Task: estimate the ωB97X-D3(BJ) result for gaseous 4-NCC6H4NH2⁻ (doublet, anion of: 4-aminobenzonitrile) (remark: more diffuse functions might bind the anion more; the ion is at best metastable).
Answer: Hirshfeld ρ_s(NH2 group) 0.05, lowest Hirshfeld spin population on one C atom that bears no H 0.05, highest Hirshfeld spin population on one C atom that bears no H 0.26, Hirshfeld spin population per CH group (minimum value) 0, max. Hirshfeld spin population per CH group 0.16 and net Hirshfeld spin on the nitrogen centre with no bonded hydrogen neighbours 0.16